Crystal  Symmetry  Functional  Formation energy [eV per atom]
orthorhombic FeSeTe  Pmn2_1, no. 31  DFT-r2SCAN  -0.2